Calculated properties

| Compound | Case | Theory | Remark | Common logarithm of the fraction of sites occupied by the intact molecule at equilibrium at 250 °C, disregarding reactions |
|---|---|---|---|---|
| methylated amorphous SiO₂ with 2.8 × 10¹⁴ Si-CH₃/cm² and 1.4 × 10¹⁴ OH/cm² (SiOCH model) | 1-octanethiol adsorbed, lateral cell area 2.90 nm², under 10 Pa of gas | transition-state theory on rev-vdW-DF2//r²SCAN+rVV10 | not checked against measurements; one patch of a glass that a learned potential made; the slab may have a lower form | -7.5 |